Simulation summary

Task: estimate the ωB97X-D3(BJ) result for SiI$_3$OCH$_3$ + HI → SiI$_4$ + CH$_3$OH (gas-phase protonolysis).
Answer: entropy of the singlet transition state relative to the separated reactants at 298 K and 1 bar -162.1 J/(mol K) and vibrational zero-point component of Δ‡H on the singlet PES referenced to the separated reactants 12.8 kJ/mol

Task: estimate the PBE0-D3(BJ) result for the gas-phase reaction Zr(NiPr2)(OMe)3 → Zr(NHiPr)(OMe)3 + propene (remark: not checked against measurements).
Answer: one-step entropy change on activation at 298 K and 1 bar -12 J/(mol K)

Task: estimate the ωB97X-D3(BJ) result for the gas-phase protolysis TaH2Cp2(OH) + H2O → TaHCp2(OH)2 + H2.
Answer: entropy of the singlet transition state relative to the separated reactants at 298 K and 1 bar -147.1 J/(mol K) and vibrational zero-point component of Δ‡H on the singlet PES referenced to the separated reactants -2.8 kJ/mol

Q: What does ωB97X-D3(BJ) give for the gas-phase oxidative addition Rh(hfac)(CO) + H2O → RhH(hfac)(OH)(CO) (hfac: hexafluoroacetylacetonate)?
A: The entropy of the singlet transition state relative to the separated reactants at 298 K and 1 bar is -154.1 J/(mol K) and the vibrational zero-point component of Δ‡H on the singlet PES referenced to the separated reactants is 0.3 kJ/mol.

Q: What does ωB97X-D3(BJ) give for RuF5 + SiCl4 → RuClF4 + SiCl3F (gas-phase ligand exchange)?
A: The ΔS‡(298 K, 1 bar), quartet surface, from separated reactants is -175.1 J/(mol K) and the zero-point energy contribution to the activation enthalpy on the quartet path relative to isolated reactants is 3.7 kJ/mol.

Q: What does ωB97X-D3(BJ) give for the protolytic cleavage of a ligand from NbCl$_5$ by CH$_3$C(O)OH yielding Nb(CH$_3$C(O)O)Cl$_4$ and HCl in the gas phase?
A: The entropy of the singlet transition state relative to the separated reactants at 298 K and 1 bar is -153.4 J/(mol K) and the vibrational zero-point component of Δ‡H on the singlet PES referenced to the separated reactants is -8.4 kJ/mol.

Task: estimate the ωB97X-D3(BJ) result for the gas-phase reaction Hf(MeCp)2(CH3)2 + cyclo[CH2SiH2CH2SiH2] → Hf(CH2SiH2CH2SiH2(cyclo[CHCHCHCHC(CH3)]))(MeCp)(CH3)2 (second reactant: a molecular model of a carbosilane ring of two Si; surface modeled: a low-k organosilicate) (remark: another of the model's groups binds in the highest saddle, which may lie too low).
Answer: entropy of the singlet transition state relative to the separated reactants at 298 K and 1 bar -203.4 J/(mol K) and vibrational zero-point component of Δ‡H on the singlet PES referenced to the separated reactants 7.6 kJ/mol

Task: estimate the ωB97X-D3(BJ) result for the gas-phase reaction Cu(acac) + NH$_3$ → CuH(acac)(NH$_2$) (acac: acetylacetonate).
Answer: transition-state entropy relative to the separated reactants at 298 K and 1 bar for the triplet pathway -127.0 J/(mol K) and zero-point vibrational energy (ZPVE) contribution to the enthalpy of activation from the isolated reactants on the triplet surface -17.1 kJ/mol